{"formula": "Mg + Pb system (two neutral atoms in free space)", "case": "lowest electronic state found, head-on collision, by centre-of-mass energy", "xc": "scalar-relativistic PBE0", "remark": "not checked against measurements", "distance of closest approach (at 300 eV) [Å]": 0.811, "distance of closest approach (at 1000 eV) [Å]": 0.566, "distance of closest approach (at 3000 eV) [Å]": 0.3917}
{"formula": "otherwise clean Si(001)-2×1, with one P atom in the nearest like top site that isn't bonded to the site", "case": "reaction BH2* → BH* + H* (decomposition of an adsorbed fragment; the group's H moves to a surface Si atom that is three or more bonds from its site, and its B atom bonds to a surface Si atom that is two bonds from its site) at the two atoms of one dimer (Si-BH2 and Si-H), 2.36 nm² cell", "xc": "r2SCAN+rVV10", "remark": "a bare dimer is flat rather than buckled in some state; its electronic state is in doubt; the surface rearranged as it relaxed", "zero-point correction to the activation barrier [eV]": -0.12}
{"formula": "bare Ir(111)", "case": "F atom (in F5Mo; bonded to Mo; one of 3 alike) of the adsorbed product of the step MoF6 → MoF5* + F*, coverage 0.98 per nm²", "xc": "RPBE ΔSCF on r2SCAN+rVV10 geometries", "remark": "its lab check passed, but had no case like this; the product may have lower forms", "core-level F 1s binding energy (from the Fermi level, calibrated to one measured line) [eV]": 683.66}
{"formula": "bilayer of MoSSe (S-Mo-Se from the bottom) on MoSSe (Se-Mo-S from the bottom) sliding from AbA BcB to AbA CaC stacking", "case": "sites lettered from the bottom, anions in capitals", "xc": "r2SCAN+rVV10", "remark": "this method missed its lab check", "width of a shear domain wall (Frenkel-Kontorova model) [nm]": 3.96}
{"formula": "C", "sg": "Fd-3m", "case": "recoiling C atom, bonded to 4 C, 184-atom cell at 0 K, kicked along [-1 0.19 0], 47° from pointing at a bonded neighbour, on a line that passes 0.7 Å from the C atom 3.5 Å ahead, one trajectory after a recoil of 35.7 eV", "xc": "RPBE on r2SCAN geometries", "remark": "not checked against measurements; run without spin, though a magnetic state lies lower", "energy stored in the relaxed damage [eV]": 18.24}
{"formula": "HfO2/Si(001) stack", "case": "Si atom (bonded to 1 O at 1.70 Å and 2 Si at 2.38 to 2.39 Å; 0.0 Å from the defect's centre; 0.3 Å into the Si from the interface) at a Si dangling bond (backed by two Si and one O) (charge -1; 0.3 Å into the Si from the interface) in a stack", "xc": "HSE", "remark": "one small model of the interface", "intrinsic-atomic-orbital (IAO) charge of Si (ground state) [e]": 0.20}
{"formula": "fluorinated (-111)-oriented slab of monoclinic HfO2 with 18.3 × 10¹⁴ fluorine atoms per cm²", "case": "ligand transfer F* + Hhfac → hfac* + HF, which hands hfac to a top Hf atom (originally bonded to 5 F and 3 O), 1.31 nm² cell", "xc": "transition-state theory on r2SCAN+rVV10", "remark": "this method missed its lab check on barriers; the barrier may be largely the molecule's release from another site; the starting site has a lower form; the surface is metastable, as it has a lower form", "log10 of the rate of crossing the barrier in s⁻¹ (from the gas at 1 Torr, per free site, 150 °C)": -5.7, "log10 of the rate of crossing the barrier in s⁻¹ (from the gas at 1 Torr, per free site, 250 °C)": -4.8, "log10 of the rate of crossing the barrier in s⁻¹ (from the gas at 1 Torr, per free site, 350 °C)": -4.2, "log10 of the rate constant of crossing the barrier in s⁻¹ (from the adsorbed state, 150 °C)": -1.7, "log10 of the rate constant of crossing the barrier in s⁻¹ (from the adsorbed state, 250 °C)": 1.1, "log10 of the rate constant of crossing the barrier in s⁻¹ (from the adsorbed state, 350 °C)": 2.9}
{"formula": "bare Ru(0001)", "case": "reaction [C6H15O3Si]* + HfCl4 → Cl* + [C6H15O3Si]HfCl3* at a full inhibitor layer of trimethoxy(propyl)silane (bound by Si(nPr)(OMe)3 → SiC6H15O3* + ½ H2; 1.9 per nm²), 1.57 nm² cell", "xc": "r2SCAN+rVV10", "remark": "not checked against measurements; from a constrained structure, not a true saddle", "transition-state energy (relative to the separated reactants) [eV]": -0.60, "activation barrier (from the adsorbed state) [eV]": 0.37}
{"formula": "SiOCH, modeled as methylated amorphous SiO2 with 2.8 Si-CH3 and 1.4 OH per nm²", "case": "dicarbonyl(cyclopentadienyl)(ethyl)ruthenium adsorbed on a full inhibitor layer of (dimethylamino)trimethylsilane (bound by SiMe3(NMe2) + H* → SiC3H9* + C2H7N; 0.7 per nm²), 1.45 nm² cell", "xc": "optB88-vdW//r2SCAN+rVV10", "remark": "not checked against measurements; one patch of a glass that a learned potential made; the slab may have a lower form", "molecular adsorption energy (negative if bound) [eV]": -0.84}
{"formula": "free-standing (011) slab of polar orthorhombic (Pca21) ZrO2 with 8 cation layers", "case": "polar axis c, with 3 HCl taken up on each face per 38 Å² cell", "xc": "r2SCAN+rVV10", "remark": "not checked against measurements; it may have no barrier to the lower form; some molecules are loosely bound and turn easily; sensitive to the arrangement of H; only metastable; the k-mesh can miss a band edge", "ionisation energy (polarization's positive face) [eV]": 6.94, "ionisation energy (polarization's negative face) [eV]": 8.10, "electron affinity (polarization's positive face) [eV]": 4.05, "electron affinity (polarization's negative face) [eV]": 5.21, "calculated band gap (counting any surface states) [eV]": 2.89}
{"formula": "BN", "sg": "F-43m", "case": "H–vacancy defect pair (H_i–V_N), in its lowest form at each charge", "xc": "HSE", "remark": "not checked against measurements", "change in formation energy at a hydrostatic volume change of -1.5% (charge 0) [meV]": 49, "change in formation energy at a hydrostatic volume change of +1.5% (charge 0) [meV]": -57, "change in formation energy at +2% biaxial strain in the (001) plane in the most favourable orientation (charge 0) [meV]": -181, "change in formation energy at -1% strain under uniaxial stress along [110] in the most favourable orientation (charge 0) [meV]": -90, "change in formation energy at +1% strain under uniaxial stress along [110] in the most favourable orientation (charge 0) [meV]": -140}
{"formula": "gaseous Sc(SiH3)3", "case": "name: tris(silyl)scandium", "xc": "CCSD(T)//ωB97X-D3(BJ)", "remark": "not checked against measurements", "vertical ionization energy [eV]": 8.76, "adiabatic ionization energy (the cation is rearranged) [eV]": 6.48, "vertical electron affinity [eV]": 1.78, "adiabatic electron affinity [eV]": 2.12, "anion vertical detachment energy [eV]": 2.31}
{"formula": "the gas-phase dissociative ionization e⁻ + TaOF2 → TaOF⁺ + F + 2 e⁻", "xc": "B2GP-PLYP-D3(BJ)//ωB97X-D3(BJ)", "remark": "not checked against measurements", "thermochemical threshold energy at 0 K [eV]": 14.78}
{"formula": "aqueous-phase conversion of [Zn(NO3)(H2O)5]⁺ to [Zn(NO3)(OH)(H2O)3] with release of H2O and H⁺", "case": "ligand, in any protonation state: nitrate", "xc": "PBE0-D3(BJ)/SMD//B3LYP-D4 with no outer waters and a literature proton hydration energy", "remark": "the same calculation in ωB97M-V/SMD missed its lab check; the method's mean absolute error on like measurements is 4.1 log units", "pKa at 25 °C": 9.4}
{"formula": "gas-phase reaction BCl2(NMe2) → BCl(NMe2) + Cl", "xc": "a collision-limit estimate on ωB97M(2)//PBE0-D3(BJ)", "remark": "not checked against measurements", "log10 of an upper bound on the high-pressure rate constant in s⁻¹ (200 °C)": -38.1, "log10 of an upper bound on the high-pressure rate constant in s⁻¹ (300 °C)": -28.4, "log10 of an upper bound on the high-pressure rate constant in s⁻¹ (400 °C)": -21.6}
{"formula": "the reaction SiBr2Cl2* → SiBrCl2* + Br* on Si-terminated C49-TiSi2(021) (axes a < c < b)", "xc": "harmonic transition-state theory on RPBE//rev-vdW-DF2", "remark": "the saddle is mainly another motion than the bond's breaking; the reactant is unbound in this method, so this means little", "log10 of the forward rate constant in s⁻¹ (200 °C)": 2.6, "log10 of the forward rate constant in s⁻¹ (300 °C)": 4.3, "log10 of the forward rate constant in s⁻¹ (400 °C)": 5.5}
{"formula": "the gas-phase dissociative electron attachment e⁻ + MoO2S → MoO2⁻ + S", "xc": "ωB97M-V//ωB97X-D3(BJ)", "remark": "not checked against measurements", "thermochemical threshold energy at 0 K [eV]": 1.92}
{"formula": "a-InGaZnO4 cooled at a rate of 270 × 10¹² K/s", "case": "In atom (bonded to 5 O; 3.25 Å from the defect) at interstitial H (charge +1; as a hydroxyl; nearest metals Ga at 2.3 Å, Ga at 2.7 Å, Zn at 2.7 Å, In at 2.8 Å and Zn at 3.0 Å)", "xc": "HSE06 on r2SCAN geometries", "remark": "such values missed their lab check, which had only other elements; a learned potential made the glass", "quadrupole coupling C_Q of ¹¹⁵In [MHz]": 199}
{"formula": "SiH3 surface species on a NbSi2(10-12) slab with silicon termination", "xc": "optB88-vdW//rev-vdW-DF2", "remark": "the same calculation in rev-vdW-DF2 missed its lab check", "formation energy (against SiH4(g) and H2(g)) [eV]": -0.85}
{"formula": "HMe-amd adsorbed on Ni/Si-terminated NiSi(111)", "case": "HMe-amd: N,N'-dimethylacetamidine", "xc": "rev-vdW-DF2", "shortest bond from adsorbate N to surface Si [Å]": 1.76, "shortest bond from adsorbate C to surface Si [Å]": 2.02, "longest C-N bond length within the adsorbate [Å]": 1.57, "C-C bond length within the adsorbate [Å]": 1.52}
{"formula": "amorphous Si3N4 surface with 4.3 NH2 nm⁻² and 4.3 NH nm⁻²", "case": "reaction [C5HF6O2]* + Hf(NMe2)4 → NMe2* + [C5HF6O2]Hf(NMe2)3 (Hf(NMe2)4 = tetrakis(dimethylamido)hafnium) at a full inhibitor layer of hexafluoroacetylacetone (enol) (bound by Hhfac + NH2* → C5HO2F6* + NH3; 1.7 per nm²), 1.16 nm² cell, gas at 10 Pa", "xc": "transition-state theory on r2SCAN+rVV10", "remark": "not checked against measurements; its edge-sharing tetrahedra may be unusually reactive; one patch of a glass that a learned potential made; the slab has a lower form; with estimated vibrations", "log10 of the prefactor of the reaction from the adsorbed state in s⁻¹ (250 °C)": 8.6, "log10 of the rate constant of the reaction from the adsorbed state in s⁻¹ (250 °C)": -10.5}
{"formula": "amorphous oxide with a metal composition of In:Ga:Zn = 2:3:1", "case": "Ga atom (bonded to 4 O; 3.21 Å from the defect) at interstitial H (charge -1; as a hydroxyl; nearest metals Ga at 2.5 Å, Ga at 2.7 Å, In at 2.8 Å, In at 3.0 Å and Ga at 3.2 Å)", "xc": "r²SCAN", "remark": "not checked against measurements; a learned potential made the glass; it may ionize in a larger cell; metals trap two of the electrons, and in HSE06 such forms are almost never as stable as charge +1; without the cell's charged background, about 0.2 eV higher per unit of positive charge; with the core hole its sign may differ", "initial-state Ga 1s binding-energy shift (relative to its element's mean in the defect-free film) [eV]": -0.21, "initial-state Ga 1s binding-energy shift (relative to the same atom without the defect) [eV]": 0.08}
{"formula": "elementary step CHCCCCH* + * → CHCCC* + CH* on Mo(110)", "xc": "optB88-vdW//rev-vdW-DF2", "remark": "not checked against measurements", "reaction energy (each species adsorbed separately) [eV]": -0.76}
{"formula": "clean W(110) surface", "case": "Cl atom (bonded to 3 W of the surface; one of 2 alike) of reacted WCl5 (split into Cl3W (on W) and 2 × Cl (on W)), coverage 0.88 per nm²", "xc": "RPBE ΔSCF on r2SCAN+rVV10 geometries", "remark": "not checked against measurements; other products may be lower", "core-level Cl 2p3/2 binding-energy shift (relative to Cl bonded to H in gaseous HCl, after adding the adsorbate-free surface's work function) [eV]": -3.16}